Simulation summary

Crystal	Functional	Remark	Dissociation energy at 0 K [eV]
gas-phase dissociation YH(NHMe)2⁻ → Y(NHMe)2 + H⁻	ωB97M-V//ωB97X-D3(BJ)	not checked against measurements	2.66